When cubic MoRuTaV [F-43m] is calculated with vdW-DF2, the density of states N(E) averaged over approximately E_F ± 0.2 eV is 0.618 states/eV per atom.
We ran DFT (PBEsol) on orthorhombic Bi3Ca2Cd2K4Sb [Fmm2] and found that its B_0 is 21 GPa.